Crystal & Symmetry & Functional & Result \\
\hline
orthorhombic Zn$_{3}$Ba$_{2}$ & Cmcm & r2SCAN meta-GGA & unscreened Drude plasma energy 3.10 eV; smallest principal value of unscreened ħω_p 2.37 eV; energy of the lowest plasmon mode 9.02 eV; −Re(ε)/Im(ε) at a wavelength of 633 nm 1.4; solar-weighted absorptance of an optically thick sample 34 %; VLT (10 nm film) 52 % \\
monoclinic Au$_{2}$Ag$_{5}$Pd & Cm & r2SCAN meta-GGA & unscreened Drude plasma energy 6.78 eV; smallest principal value of unscreened ħω_p 6.53 eV; −Re(ε)/Im(ε) at a wavelength of 633 nm 1.3; solar-weighted absorptance of an optically thick sample 23 %; VLT (10 nm film) 41 %; width of the photon-energy range with hyperbolic dispersion 0.00 eV \\
tetragonal ZnAu$_{6}$Mg$_{2}$ & P4$_{2}$/mnm & r2SCAN meta-GGA & unscreened Drude plasma energy 6.09 eV; smallest principal value of unscreened ħω_p 5.57 eV; −Re(ε)/Im(ε) at a wavelength of 633 nm 1.9; solar-weighted absorptance of an optically thick sample 19 %; VLT (10 nm film) 33 %; width of the photon-energy range with hyperbolic dispersion 0.00 eV \\
monoclinic Y$_{3}$PTe$_{2}$ & C2/m & r2SCAN+rVV10 & unscreened Drude plasma energy 3.49 eV; smallest principal value of unscreened ħω_p 2.63 eV; energy of the lowest plasmon mode 16.17 eV; solar-weighted absorptance of an optically thick sample 60 %; VLT (10 nm film) 61 %; width of the photon-energy range with hyperbolic dispersion 0.31 eV \\
orthorhombic GaPd$_{3}$ & Cmcm & r2SCAN meta-GGA & unscreened Drude plasma energy 5.67 eV; smallest principal value of unscreened ħω_p 5.15 eV; energy of the lowest plasmon mode 20.39 eV; −Re(ε)/Im(ε) at a wavelength of 633 nm 0.43; solar-weighted absorptance of an optically thick sample 35 %; VLT (10 nm film) 27 % \\
orthorhombic NbB & Pnma & r2SCAN meta-GGA & unscreened Drude plasma energy 4.19 eV; smallest principal value of unscreened ħω_p 3.77 eV; energy of the lowest plasmon mode 22.93 eV; solar-weighted absorptance of an optically thick sample 44 %; VLT (10 nm film) 22 %; width of the photon-energy range with hyperbolic dispersion 0.00 eV \\
hexagonal NbLaB$_{4}$ & P6/mmm & r2SCAN meta-GGA & unscreened Drude plasma energy 4.32 eV; smallest principal value of unscreened ħω_p 3.24 eV; energy of the lowest plasmon mode 17.80 eV; solar-weighted absorptance of an optically thick sample 43 %; VLT (10 nm film) 20 %; width of the photon-energy range with hyperbolic dispersion 0.00 eV \\
hexagonal InAu$_{3}$Ag$_{3}$ & P6$_{3}$/m & r2SCAN meta-GGA & unscreened Drude plasma energy 6.47 eV; smallest principal value of unscreened ħω_p 5.83 eV; −Re(ε)/Im(ε) at a wavelength of 633 nm 2.9; solar-weighted absorptance of an optically thick sample 18 %; VLT (10 nm film) 43 %; width of the photon-energy range with hyperbolic dispersion 0.00 eV \\
tetragonal PtLa$_{2}$CaSr & P4/mmm & r2SCAN meta-GGA & unscreened Drude plasma energy 2.88 eV; smallest principal value of unscreened ħω_p 2.50 eV; energy of the lowest plasmon mode 10.13 eV; −Re(ε)/Im(ε) at a wavelength of 633 nm 0.50; solar-weighted absorptance of an optically thick sample 43 %; VLT (10 nm film) 41 % \\
NdNiO3 & Pnma & r2SCAN+U & unscreened Drude plasma energy 2.72 eV; solar-weighted absorptance of an optically thick sample 71 %; VLT (10 nm film) 75 %; width of the photon-energy range with hyperbolic dispersion 0.00 eV; mean imaginary dielectric constant ε₂ due to interband transitions at wavelengths of 800 to 2500 nm 6.4 \\
rhombohedral Ni$_{6}$Ca$_{2}$SiP & R-3m & r2SCAN meta-GGA & unscreened Drude plasma energy 3.14 eV; smallest principal value of unscreened ħω_p 2.06 eV; energy of the lowest plasmon mode 12.49 eV; −Re(ε)/Im(ε) at a wavelength of 633 nm 0.40; solar-weighted absorptance of an optically thick sample 40 %; VLT (10 nm film) 29 % \\
tetragonal Pd$_{2}$NiTa & I4/mmm & r2SCAN meta-GGA & unscreened Drude plasma energy 4.28 eV; smallest principal value of unscreened ħω_p 4.01 eV; energy of the lowest plasmon mode 9.91 eV; solar-weighted absorptance of an optically thick sample 45 %; VLT (10 nm film) 13 %; width of the photon-energy range with hyperbolic dispersion 0.00 eV \\
GdMgAg2 & Fm-3m & r2SCAN meta-GGA & unscreened Drude plasma energy 4.81 eV; energy of the lowest plasmon mode 11.35 eV; −Re(ε)/Im(ε) at a wavelength of 633 nm 0.77; solar-weighted absorptance of an optically thick sample 36 %; VLT (10 nm film) 45 %; mean imaginary dielectric constant ε₂ due to interband transitions at wavelengths of 800 to 2500 nm 26 \\
Hf4SbAs2P & P-6m2 & r2SCAN meta-GGA & unscreened Drude plasma energy 2.67 eV; smallest principal value of unscreened ħω_p 1.96 eV; energy of the lowest plasmon mode 19.08 eV; −Re(ε)/Im(ε) at a wavelength of 633 nm 0.27; solar-weighted absorptance of an optically thick sample 44 %; VLT (10 nm film) 30 % \\
tetragonal Zn$_{2}$ScCa & P4/mmm & r2SCAN meta-GGA & unscreened Drude plasma energy 4.50 eV; smallest principal value of unscreened ħω_p 3.91 eV; energy of the lowest plasmon mode 12.58 eV; solar-weighted absorptance of an optically thick sample 43 %; VLT (10 nm film) 33 %; width of the photon-energy range with hyperbolic dispersion 0.00 eV \\
orthorhombic NiDyC$_{2}$ & Amm2 & r2SCAN meta-GGA & unscreened Drude plasma energy 3.24 eV; smallest principal value of unscreened ħω_p 1.96 eV; energy of the lowest plasmon mode 16.66 eV; interband absorption onset energy 0.41 eV; solar-weighted absorptance of an optically thick sample 57 %; VLT (10 nm film) 34 % \\
orthorhombic Ni$_{2}$LaGeN & Cmcm & r2SCAN meta-GGA & unscreened Drude plasma energy 2.81 eV; smallest principal value of unscreened ħω_p 2.65 eV; energy of the lowest plasmon mode 14.71 eV; −Re(ε)/Im(ε) at a wavelength of 633 nm 0.25; solar-weighted absorptance of an optically thick sample 46 %; VLT (10 nm film) 35 % \\
VNi6Pd & P4/mmm & r2SCAN meta-GGA & unscreened Drude plasma energy 3.98 eV; smallest principal value of unscreened ħω_p 3.83 eV; −Re(ε)/Im(ε) at a wavelength of 633 nm 0.56; solar-weighted absorptance of an optically thick sample 28 %; VLT (10 nm film) 13 %; width of the photon-energy range with hyperbolic dispersion 0.00 eV \\
MoFePt2 & I4/mmm & r2SCAN meta-GGA & unscreened Drude plasma energy 3.99 eV; solar-weighted absorptance of an optically thick sample 39 %; VLT (10 nm film) 13 %; width of the photon-energy range with hyperbolic dispersion 0.00 eV; mean imaginary dielectric constant ε₂ due to interband transitions at wavelengths of 800 to 2500 nm 45 \\
monoclinic PtBaSi$_{4}$ & C2/m & r2SCAN meta-GGA & unscreened Drude plasma energy 2.59 eV; smallest principal value of unscreened ħω_p 1.88 eV; energy of the lowest plasmon mode 13.57 eV; solar-weighted absorptance of an optically thick sample 47 %; VLT (10 nm film) 21 %; width of the photon-energy range with hyperbolic dispersion 0.00 eV \\
rhombohedral SnPd$_{4}$Mg$_{2}$Sb & R-3m & r2SCAN meta-GGA & unscreened Drude plasma energy 6.46 eV; smallest principal value of unscreened ħω_p 6.31 eV; energy of the lowest plasmon mode 1.97 eV; photon-energy span of the clear window above the plasmon 0.00 eV; −Re(ε)/Im(ε) at a wavelength of 633 nm 0.06; solar-weighted absorptance of an optically thick sample 36 % \\
La2PtGa & P21/m & r2SCAN meta-GGA & unscreened Drude plasma energy 3.12 eV; smallest principal value of unscreened ħω_p 2.61 eV; energy of the lowest plasmon mode 12.26 eV; −Re(ε)/Im(ε) at a wavelength of 633 nm 0.52; solar-weighted absorptance of an optically thick sample 41 %; VLT (10 nm film) 38 % \\
tetragonal W$_{3}$Ta$_{2}$Ti & P4/mmm & r2SCAN meta-GGA & unscreened Drude plasma energy 7.29 eV; smallest principal value of unscreened ħω_p 6.71 eV; energy of the lowest plasmon mode 14.93 eV; −Re(ε)/Im(ε) at a wavelength of 633 nm 0.12; solar-weighted absorptance of an optically thick sample 35 %; VLT (10 nm film) 29 % \\
monoclinic GaPt$_{2}$Ca$_{8}$ & C2/m & r2SCAN meta-GGA & unscreened Drude plasma energy 2.46 eV; smallest principal value of unscreened ħω_p 2.28 eV; energy of the lowest plasmon mode 10.18 eV; −Re(ε)/Im(ε) at a wavelength of 633 nm 0.71; solar-weighted absorptance of an optically thick sample 40 %; VLT (10 nm film) 42 % \\
Ba2Mg3Al & R-3m & r2SCAN meta-GGA & unscreened Drude plasma energy 3.37 eV; smallest principal value of unscreened ħω_p 3.19 eV; energy of the lowest plasmon mode 9.38 eV; −Re(ε)/Im(ε) at a wavelength of 633 nm 0.46; solar-weighted absorptance of an optically thick sample 36 %; VLT (10 nm film) 35 % \\
hexagonal Pd$_{5}$Ir & P-6m2 & r2SCAN meta-GGA & unscreened Drude plasma energy 5.83 eV; smallest principal value of unscreened ħω_p 4.59 eV; energy of the lowest plasmon mode 8.05 eV; −Re(ε)/Im(ε) at a wavelength of 633 nm 0.62; solar-weighted absorptance of an optically thick sample 26 %; VLT (10 nm film) 19 % \\
tetragonal CoV$_{2}$B$_{2}$ & P4/mbm & r2SCAN meta-GGA & unscreened Drude plasma energy 3.36 eV; smallest principal value of unscreened ħω_p 3.18 eV; energy of the lowest plasmon mode 22.93 eV; solar-weighted absorptance of an optically thick sample 44 %; VLT (10 nm film) 19 %; width of the photon-energy range with hyperbolic dispersion 0.00 eV \\
HfTi3Sb2As2 & P3m1 & r2SCAN meta-GGA & unscreened Drude plasma energy 2.20 eV; smallest principal value of unscreened ħω_p 1.88 eV; energy of the lowest plasmon mode 19.01 eV; solar-weighted absorptance of an optically thick sample 48 %; VLT (10 nm film) 27 %; width of the photon-energy range with hyperbolic dispersion 0.00 eV \\
tetragonal Al$_{7}$Sr$_{2}$Ge & P4mm & r2SCAN meta-GGA & unscreened Drude plasma energy 4.58 eV; smallest principal value of unscreened ħω_p 2.08 eV; energy of the lowest plasmon mode 13.13 eV; solar-weighted absorptance of an optically thick sample 40 %; VLT (10 nm film) 15 %; width of the photon-energy range with hyperbolic dispersion 0.12 eV \\
tetragonal Ga$_{2}$Ir$_{4}$NiMg & P4/mmm & r2SCAN meta-GGA & unscreened Drude plasma energy 4.73 eV; smallest principal value of unscreened ħω_p 4.41 eV; energy of the lowest plasmon mode 20.37 eV; solar-weighted absorptance of an optically thick sample 44 %; VLT (10 nm film) 20 %; width of the photon-energy range with hyperbolic dispersion 0.00 eV \\
Mg4Rh5Ge & P4/mmm & r2SCAN meta-GGA & unscreened Drude plasma energy 5.23 eV; smallest principal value of unscreened ħω_p 3.74 eV; energy of the lowest plasmon mode 17.72 eV; −Re(ε)/Im(ε) at a wavelength of 633 nm 0.31; solar-weighted absorptance of an optically thick sample 38 %; VLT (10 nm film) 31 % \\
Nb2Cr & I4/mmm & r2SCAN meta-GGA & unscreened Drude plasma energy 6.43 eV; smallest principal value of unscreened ħω_p 5.19 eV; energy of the lowest plasmon mode 10.89 eV; −Re(ε)/Im(ε) at a wavelength of 633 nm 0.01; solar-weighted absorptance of an optically thick sample 34 %; VLT (10 nm film) 13 % \\